With r2SCANh, we obtain for Lu3AlC3 [Pnma] a calculated least direct gap of 0.60 eV, a calculated band gap with spin-orbit coupling of 0.56 eV and a density of 9.67 g/cm³.
With DFT-r2SCAN, we obtain for the (11-2) Y2Co2BeSi surface [C2/m, No. 12] (remark: perhaps lowered by a distortion) a surface energy of 1.24 J/m².
Calculations on Bi2Hf31Ti11O88 [P1, No. 1] with DFT-r2SCAN yield an energy above competing phases of 41 meV/atom.
Calculations on Nb3V5O20 [P4] with G0W0@r2SCAN yield a calculated band gap by G0W0 of 3.02 eV.
With DFT-r2SCAN, we obtain for Pb2SbF7 [Cmc21, No. 36] a shear modulus of 18 GPa and a Young's modulus of 45 GPa.
With DFT-r2SCAN, we obtain for the (0001) Zr3Ti3Mo4Te3Se7S10 surface [P3, No. 143] a surface energy of 0.03 J/m².
With DFT-r2SCAN, we obtain for Li3SiS [R-3m, No. 166] a density of 1.70 g/cm³, an energy above competing phases of 50 meV/atom and a cohesive energy of 3.41 eV/atom.
With r2SCAN+rVV10, we obtain for Li2SiS3 [Cmc21] a formation energy of -1.21 eV per atom.
Calculations on Ca3AlGe2 [Pnma, No. 62] with DFT-r2SCAN yield a bulk modulus of 42 GPa.
With B3LYP, we obtain for Rh15(B6AsO18)(BO3)10 [R-3] a volume of 9.3 Å³ per atom.
Calculations on Gd2YMg2Si3O11N [I-4] (site: Gd2) with r2SCAN+U ΔSCF, scaled to measurement yield an energy of Ce³⁺'s lowest 4f-5d absorption of 1.79 eV.
Calculations on Cs3Mo2O8 [C2/m] with r2SCAN+U (remark: the magnetic order is undecided) yield a magnetic moment of 0.08 μB per atom.